DFT results

Calculations on the reaction O-Al(OiPr)2* + H2O → O-Al(OH)(OiPr)* + iPrOH (co-reactant's ligand exchange; following O-H* + Al(OiPr)3 → O-Al(OiPr)2* + iPrOH; the grafted Al is bonded to one O and one OH of the surface) on α-cristobalite SiO₂(101) with a single-silanol density of 4.9 nm⁻² (in-plane supercell area of 1.63 nm²) with transition-state theory on rev-vdW-DF2//r2SCAN+rVV10 (remark: r2SCAN+rVV10 missed its lab check on barriers; the products lie above the transition state) yield a log_10 k(100 °C) for barrier crossing by the adsorbed reactant (k in s⁻¹) of 9.8, a log_10 k(200 °C) for barrier crossing by the adsorbed reactant (k in s⁻¹) of 10.3, a log_10 k(300 °C) for barrier crossing by the adsorbed reactant (k in s⁻¹) of 10.7 and a log_10 k(400 °C) for barrier crossing by the adsorbed reactant (k in s⁻¹) of 11.0.